formula, symmetry, case, method, remark, result
reaction Ir(MeCp)(cod)* → Ir(cyclo[CCH2CH2CHCHCH2CH2CH])(MeCp)* + H* on Ir(100), -, "cod: 1,5-cyclooctadiene", RPBE//rev-vdW-DF2, "this method puts whole depositions too far uphill; an adsorbate's ring lies on the surface, and has nearly left its metal", reaction energy (each species adsorbed separately) -2.00 eV
molybdenum at the coincidence-lattice interface between Ru(0001) and the N-terminated (000-1) face of wurtzite-structure AlN, -, "interfacial solute density of one atom per 0.76 nm², 4:3 surface cells in coincidence at 30°, AlN side strained by 0.5% and 0.5%", DFT-r2SCAN, "not checked against measurements; an idealized interface, with no sites tried inside the AlN", segregation energy from a substitutional site in bulk Ru (negative if bound) (most stable site) -0.68 eV
bare (0001)-oriented β-Si3N4 surface, -, "surface N atom (bonded to Si, and to C of the adsorbate; 1.3 Å above the adsorbate-free surface's top heavy atom) beside reacted CF4 (split into CF2 (on N) and 2 × F (on Si)), at a coverage of 0.67/nm²", PBEsol ΔSCF on r2SCAN+rVV10 geometries, "its lab check passed, but had no case like this; the surface is metastable, as it has a lower form; other products may be lower", "core-level N 1s binding energy (from the vacuum level of the adsorbate-free surface, calibrated to one measured line) 404.24 eV; core-level N 1s binding-energy shift (relative to the substrate's own line) 1.42 eV"
monoclinic HfO2, #14, "pair made of interstitial oxygen and tin at the hafnium position (O_i–Sn_Hf), charge -1, spin 1/2, about C1 symmetry, nucleus: Hf with 8 O at 2.05 to 2.33 Å, 2.18 Å from the atom with the most spin", PBEsol on HSE06 geometries, this charge is never the stable one, net spin on the atom (in its Voronoi cell) -0.009 electrons
HfO2/SiO2 on Si(001), -, Si atom (bonded to 1 B at 2.05 Å and 3 Si at 2.38 to 2.39 Å; bonded to the added B; 1.7 Å into the Si from the Si/SiO2 interface at the channel's upper face) at a Si dangling bond (backed by two Si and one O) with B in place of the Si (charge 0; 1.0 Å into the Si from the Si/SiO2 interface at the channel's upper face) in a stack, HSE06 ΔSCF, atoms' shifts narrowly missed their lab check; one small model of the interface; the frozen core made Si's shifts 12% too large in test molecules, core-level Si 2p binding-energy shift (relative to the same atom without the defect) 0.00 eV
"aqueous conversion of [WO2(H2SiO4)(H3SiO4)(OH)(H2O)]²⁻ (distorted octahedral, singlet, ligand bound by 2 O, protonated at O ×5) to [WO2(H2SiO4)(H3SiO4)(OH)]²⁻ (octahedral, singlet, ligand bound by 3 O, protonated at O ×5)", -, "balanced by liquid water; ligand, in any protonation state: silicate", ωB97M-V/SMD//B3LYP-D4 with no outer waters, not checked against measurements, standard Gibbs energy change at 25 °C -6.5 kJ/mol
wurtzite AlN, #186, "pair made of a vacancy on the aluminum sublattice and hafnium at the aluminum position (V_Al–Hf_Al), charge -1, spin 1/2, about C1 symmetry, nucleus: N with 3 Al at 1.87 to 1.89 Å, with the most spin", r2SCAN on HSE06 geometries, in a test radical the isotropic part was over 25% off the all-electron value, isotropic ¹⁴N hyperfine coupling a 50.0 MHz; axial ¹⁴N hyperfine coupling b (A∥ = a + 2b) 36.0 MHz
Mo-doped MgZnO2 (Pmc2₁) with 3.12% of the Zn sites replaced by Mo (6.6×10²⁰ cm⁻³), -, "ordered alloy, periodic array of neutral dopants, at the undoped r2SCAN lattice, site symmetry 1, no spin-orbit coupling", TASK on r2SCAN geometries, "not checked against measurements; another form is close in energy, and other methods may prefer it; its carriers are neither clearly free nor bound", shift of the valence band edge on doping (aligned at the host's cores) -0.022 eV; spectral weight kept by the valence band edge 92 %; share of the valence band edge on Mo 0.1 %; spin splitting of the valence band edge (minority minus majority) 0.004 eV
interstitial H near the interface of HfO2 on Si(001), -, "0.7 Å into the amorphous HfO2 from interface 1, the upper (001) face of Si against HfO2, bonded to 1 O at charge +1, bonded to 1 Hf + 1 Si at charge -1", DFT-r2SCAN, one site in one model; its rebonding leaves an atom further out short of a bond; its depth differs with its charge; the same calculation in HSE06 missed its lab check, effective correlation energy U (charge 0) -2.31 eV
an α-In2Se3-type monolayer of Al2SSe2 (S-Al-Se-Al-Se from the bottom), -, "the polar form is the one with its fourfold metal below, in a form that is polar, but stacked as AbBaC, on the polar form's lattice", DFT-PBEsol, not checked against measurements, energy relative to the polar form -3.69 meV per 5-atom cell
a-GaZnO (Ga:Zn = 5:1), -, "O atom (bonded to 4 Ga at 1.85 to 2.13 Å) (the higher in coupling of 2 such), defect-free, melt-quenched sample 8", r2SCAN with semicore states, such values missed their lab check; a learned potential made the glass, quadrupole coupling C_Q of ¹⁷O 2.29 MHz
free-standing graphene sheet with one Se atom on it and a V_6 pore (one missing hexagon) whose 6 edge atoms are replaced by O, -, -, rev-vdW-DF2 on r2SCAN+rVV10 geometries, "r2SCAN+rVV10 missed the one such barrier measured; partly strain, at r2SCAN+rVV10's lattice constant", energy relative to the free atom (at the transition state for passing through) 0.15 eV
"rearranged form of amorphous Al2O3 with OH, then modified (OH replaced by Cl: 5.4 per nm²)", -, "recoil ejection of AlCl from the surface, kick along the outward normal to the group fragment of 1 Al and 1 Cl as a whole with ligands that it shared with its neighbours, which has 3 Al-O and 1 Cl-Al bonds to the surface and whose Al lies 3.80 Å below the highest atom, 1.11 nm² cell at 0 K, one trajectory after a recoil of 28.84 eV", r2SCAN molecular dynamics, a learned potential made the glass, largest displacement in the slab (as the fragment of 1 Al and 1 Cl comes clear) 3.87 Å
monoclinic HfO2(010) sandwiched between W(110) electrodes, -, O atom (bonded to 4 Hf at 2.15 to 2.74 Å; 2.0 Å from the defect's centre; 3.9 Å into the monoclinic HfO2(010) from the electrode's outer plane) at an O vacancy (4.4 Å into the monoclinic HfO2(010) from the electrode's outer plane) in a stack, PBEsol ΔSCF on r2SCAN geometries, atoms' shifts narrowly missed their lab check; one small model of the interface; a lower structure may be missing; the shift's zero is unsure by a few tenths of an eV, core-level O 1s binding-energy shift (relative to the mean line 3 to 5.5 Å from the metal in the monoclinic HfO2(010) without the defect) 0.32 eV; initial-state part of the O 1s shift (relative to the mean line 3 to 5.5 Å from the metal in the monoclinic HfO2(010) without the defect) 0.51 eV; final-state (screening) part of the O 1s shift (relative to the mean line 3 to 5.5 Å from the metal in the monoclinic HfO2(010) without the defect) -0.19 eV
Ni3Si, #221, "sodium diffusion via vacancies, Ni-site substitutional–vacancy pair, vacancy also on the Ni site", PBEsol on r2SCAN geometries, not checked against measurements, solute-vacancy binding energy (positive if they attract) 0.52 eV
"amorphous mixed oxide of indium, gallium and zinc in the atomic proportions 1:3:6", -, "H atom (neighbours In at 1.84 Å (which has 4 O), In at 2.10 Å (5 O); nearest O at 2.47 and 2.63 Å; H at 2.12 Å) at an O vacancy holding two H (charge 0; as two H on metals; the missing O was bonded to 3 In and 1 Zn; nearest metals Zn at 2.3 Å, In at 2.3 Å, In at 2.4 Å, In at 2.5 Å and In at 3.0 Å)", HSE06 on r2SCAN geometries, "such values missed their lab check, which had only other elements; a learned potential made the glass", quadrupole coupling C_Q of ²H 0.041 MHz; field-gradient asymmetry η 0.62